{"formula": "MoWS2Se2", "sg": "P-6m2, No. 187", "case": "uniaxially strained by +1% along [1-100]", "xc": "PBE+D3(BJ)", "min. optical phonon freq. at Γ (imag. as negative) [cm-1]": 28.98}
{"formula": "wurtzite gallium phosphide", "case": "+2% equibiaxial strain in (10-10), other strain components zero", "xc": "DFT (LDA)", "min. optical phonon freq. at Γ (imag. as negative) [cm-1]": 77.86}
{"formula": "WC-type tantalum nitride", "case": "(0001)-plane biaxial strain: -2%", "xc": "MACE-MPA-0 (machine-learned potential)", "min. optical phonon freq. at Γ (imag. as negative) [cm-1]": 431.7}
{"formula": "gallium nitride", "case": "(0001)-plane biaxial strain: +2.4%", "xc": "Stillinger-Weber (force field)", "min. optical phonon freq. at Γ (imag. as negative) [cm-1]": 170.0}
{"formula": "gamma-zirconium monohydride", "case": "at 12 GPa", "xc": "DFT (LDA)", "min. optical phonon freq. at Γ (imag. as negative) [cm-1]": 150.7}
{"formula": "yttrium scandium nitride YScN2", "sg": "P4/mmm, No. 123", "case": "uniaxially strained by -1.5% along [100]", "xc": "PET-OMat-S (machine-learned potential)", "min. optical phonon freq. at Γ (imag. as negative) [cm-1]": -140.3}
{"formula": "ordered Mg0.5Zn0.5O", "sg": "P-4m2, No. 115", "case": "at 12 GPa", "xc": "DFT-PBEsol", "min. optical phonon freq. at Γ (imag. as negative) [cm-1]": 175.5, "one-third of the trace of the high-frequency dielectric tensor": 3.701, "direction-averaged n(0)": 1.924, "optical anisotropy Δn (ne − no)": -0.023}
{"formula": "niobium disulfide", "case": "sheet", "xc": "DFT-PBE", "min. optical phonon freq. at Γ (imag. as negative) [cm-1]": 205.4}
{"formula": "intermetallic MnPtNi2", "sg": "P2/m, No. 10", "xc": "SevenNet-0 (machine-learned potential)", "min. optical phonon freq. at Γ (imag. as negative) [cm-1]": 37.86}
{"formula": "intermetallic W2Mo", "sg": "P-3m1, No. 164", "case": "(0001)-plane biaxial strain: -1.5%", "xc": "PET-MAD-S 1.6 (machine-learned potential)", "min. optical phonon freq. at Γ (imag. as negative) [cm-1]": 165.2}
{"formula": "PbSi5C6", "sg": "P3m1", "xc": "GFN1-xTB (tight binding)", "min. optical phonon freq. at Γ (imag. as negative) [cm-1]": 69.95}
{"formula": "AlIn2SbAs2", "sg": "Imm2, No. 44", "xc": "PET-OMat-S (machine-learned potential)", "min. optical phonon freq. at Γ (imag. as negative) [cm-1]": 53.24}
{"formula": "AlIn2GaAs2Bi2", "sg": "Pmm2, No. 25", "xc": "PET-MAD-S 1.6 (machine-learned potential)", "min. optical phonon freq. at Γ (imag. as negative) [cm-1]": 36.17}
{"formula": "ordered Ge0.75Si0.25", "sg": "P6_3mc, No. 186", "case": "(0001)-plane biaxial strain: -0.8%", "xc": "GFN1-xTB (tight binding)", "min. optical phonon freq. at Γ (imag. as negative) [cm-1]": 42.86}
{"formula": "Zn6Te5Se", "sg": "P31m, No. 157", "xc": "MACE-MPA-0 (machine-learned potential)", "min. optical phonon freq. at Γ (imag. as negative) [cm-1]": 43.64}
{"formula": "Si3CO8", "sg": "C2, No. 5", "xc": "MACE-MPA-0 (machine-learned potential)", "min. optical phonon freq. at Γ (imag. as negative) [cm-1]": 54.12}